formula & space group & method & remark & result \\
\hline
CuGa2LiSe4 & I-42m & DFT-PBEsol & - & elastic modulus C44 29.88 GPa; maximum zone-centre phonon frequency ω_max of the modelled cell 388.9 cm^-1; Poisson's ratio from the Hill-averaged bulk and shear moduli 0.313; isotropic aggregate VP 4.172 km/s; speed of sound (shear waves, polycrystal) 2.176 km/s; elastic-constant Debye temperature TD 258.9 K \\
AgCd2AlS4 & I-42m & DFT-PBEsol & - & elastic modulus C44 26.46 GPa; maximum zone-centre phonon frequency ω_max of the modelled cell 423.1 cm^-1; Poisson's ratio from the Hill-averaged bulk and shear moduli 0.369; isotropic aggregate VP 4.556 km/s; speed of sound (shear waves, polycrystal) 2.073 km/s; elastic-constant Debye temperature TD 245.8 K \\
Al5Rh4Ru & P4/mmm & PET-MAD-S 1.6 (machine-learned potential) & - & elastic modulus C44 116.7 GPa; Poisson's ratio from the Hill-averaged bulk and shear moduli 0.236; isotropic aggregate VP 6.423 km/s; speed of sound (shear waves, polycrystal) 3.775 km/s; elastic-constant Debye temperature TD 526.3 K \\
ordered ZnS0.25Se0.25Te0.5 & I-42m & PET-MAD-S 1.6 (machine-learned potential) & - & elastic modulus C44 36.25 GPa; Poisson's ratio from the Hill-averaged bulk and shear moduli 0.288; isotropic aggregate VP 4.159 km/s; speed of sound (shear waves, polycrystal) 2.269 km/s; elastic-constant Debye temperature TD 258.8 K \\
Cl6Cs2MnTl & Fm-3m & DFT-PBEsol & - & elastic modulus C44 6.67 GPa; highest spin magnetic moment among all atomic sites 3.726 μ_B; Poisson's ratio from the Hill-averaged bulk and shear moduli 0.329; isotropic aggregate VP 2.971 km/s; speed of sound (shear waves, polycrystal) 1.501 km/s; elastic-constant Debye temperature TD 162.2 K \\
Cr2O8Rb2Sr & R-3m & PET-OMAD-S (machine-learned potential) & - & elastic modulus C44 15.11 GPa; maximum zone-centre phonon frequency ω_max of the modelled cell 955.8 cm^-1; Poisson's ratio from the Hill-averaged bulk and shear moduli 0.341; isotropic aggregate VP 3.676 km/s; speed of sound (shear waves, polycrystal) 1.807 km/s; elastic-constant Debye temperature TD 241.1 K \\
MgSnZr & P4/nmm & MACE-MPA-0 (machine-learned potential) & - & elastic modulus C44 27.09 GPa; Poisson's ratio from the Hill-averaged bulk and shear moduli 0.307 \\
RuTi5 & P63/mmc & PET-OMat-S (machine-learned potential) & - & elastic modulus C44 45.01 GPa; Poisson's ratio from the Hill-averaged bulk and shear moduli 0.334; isotropic aggregate VP 5.785 km/s; speed of sound (shear waves, polycrystal) 2.889 km/s; elastic-constant Debye temperature TD 377.4 K \\
HfZrNb2N4 & P3m1 & PET-MAD-S 1.6 (machine-learned potential) & - & elastic modulus C44 160.4 GPa; Poisson's ratio from the Hill-averaged bulk and shear moduli 0.206; isotropic aggregate VP 7.094 km/s; speed of sound (shear waves, polycrystal) 4.318 km/s; elastic-constant Debye temperature TD 634.7 K \\
InSnSr2 & Fm-3m & DFT-PBEsol & - & elastic modulus C44 30.11 GPa; Poisson's ratio from the Hill-averaged bulk and shear moduli 0.290 \\
AgCu2Mg & I4/mmm & EAM (force field) & - & elastic modulus C44 48.99 GPa; Poisson's ratio from the Hill-averaged bulk and shear moduli 0.378; isotropic aggregate VP 4.610 km/s; speed of sound (shear waves, polycrystal) 2.043 km/s; elastic-constant Debye temperature TD 272.6 K \\
CoNi2Sb & P4/mmm & MACE-MPA-0 (machine-learned potential) & - & elastic modulus C44 87.36 GPa; Poisson's ratio from the Hill-averaged bulk and shear moduli 0.304 \\
AgGa2Rh2 & P4/mbm & PET-MAD-S 1.6 (machine-learned potential) & - & elastic modulus C44 65.91 GPa; Poisson's ratio from the Hill-averaged bulk and shear moduli 0.344; isotropic aggregate VP 4.731 km/s; speed of sound (shear waves, polycrystal) 2.308 km/s; elastic-constant Debye temperature TD 315.3 K \\
Pd3PtZn2 & P4/mmm & PET-OMat-S (machine-learned potential) & - & elastic modulus C44 83.64 GPa; Poisson's ratio from the Hill-averaged bulk and shear moduli 0.352; isotropic aggregate VP 4.354 km/s; speed of sound (shear waves, polycrystal) 2.082 km/s; elastic-constant Debye temperature TD 284.3 K \\
Ni2O5Y2 & P42/m & DFT-PBEsol & - & elastic modulus C44 50.83 GPa; maximum zone-centre phonon frequency ω_max of the modelled cell 634.8 cm^-1; Poisson's ratio from the Hill-averaged bulk and shear moduli 0.319; isotropic aggregate VP 6.569 km/s; speed of sound (shear waves, polycrystal) 3.385 km/s; elastic-constant Debye temperature TD 504.7 K \\
AgAlTe2 & I-42d & PET-OMat-S (machine-learned potential) & - & elastic modulus C44 21.78 GPa; Poisson's ratio from the Hill-averaged bulk and shear moduli 0.330; isotropic aggregate VP 3.521 km/s; speed of sound (shear waves, polycrystal) 1.774 km/s; elastic-constant Debye temperature TD 187.6 K \\
Ir5Sc4Y & P4/mmm & DFT-PBEsol & - & elastic modulus C44 80.24 GPa; Poisson's ratio from the Hill-averaged bulk and shear moduli 0.294; isotropic aggregate VP 4.830 km/s; speed of sound (shear waves, polycrystal) 2.607 km/s; elastic-constant Debye temperature TD 338.3 K \\
ClHgTl & P4/nmm & DFT-PBEsol & - & elastic modulus C44 4.32 GPa; Poisson's ratio from the Hill-averaged bulk and shear moduli 0.359; isotropic aggregate VP 1.980 km/s; speed of sound (shear waves, polycrystal) 0.929 km/s; elastic-constant Debye temperature TD 102.4 K \\
Fe3MnNi2 & P4mm & DFT (r2SCAN) & doubtful: it relaxed to a cell whose proportions differ from the given one's by over 8% & elastic modulus C44 -338.0 GPa; highest spin magnetic moment among all atomic sites 3.663 μ_B \\
CdF6K2Na & I4/m & PET-MAD-S 1.6 (machine-learned potential) & - & elastic modulus C44 13.73 GPa; Poisson's ratio from the Hill-averaged bulk and shear moduli 0.319; isotropic aggregate VP 4.339 km/s; speed of sound (shear waves, polycrystal) 2.239 km/s; elastic-constant Debye temperature TD 299.4 K \\
AgBaF6 & C2/m & SevenNet-0 (machine-learned potential) & doubtful & elastic modulus C44 11.15 GPa; Poisson's ratio from the Hill-averaged bulk and shear moduli 0.378; isotropic aggregate VP 3.799 km/s; speed of sound (shear waves, polycrystal) 1.681 km/s; elastic-constant Debye temperature TD 225.8 K \\
CsCuF3 & I4/mcm & hybrid DFT (HSE06) & - & elastic modulus C44 19.25 GPa; Poisson's ratio from the Hill-averaged bulk and shear moduli 0.253; isotropic aggregate VP 3.246 km/s; speed of sound (shear waves, polycrystal) 1.866 km/s; elastic-constant Debye temperature TD 238.1 K \\
Ru5Ni2 & R-3m & PET-OMat-S (machine-learned potential) & - & elastic modulus C44 115.7 GPa; Poisson's ratio from the Hill-averaged bulk and shear moduli 0.274; isotropic aggregate VP 6.203 km/s; speed of sound (shear waves, polycrystal) 3.461 km/s; elastic-constant Debye temperature TD 486.4 K \\
Ge2La2OY2 & I4/mmm & MACE-MPA-0 (machine-learned potential) & - & elastic modulus C44 25.05 GPa; Poisson's ratio from the Hill-averaged bulk and shear moduli 0.233; isotropic aggregate VP 4.332 km/s; speed of sound (shear waves, polycrystal) 2.555 km/s; elastic-constant Debye temperature TD 290.2 K \\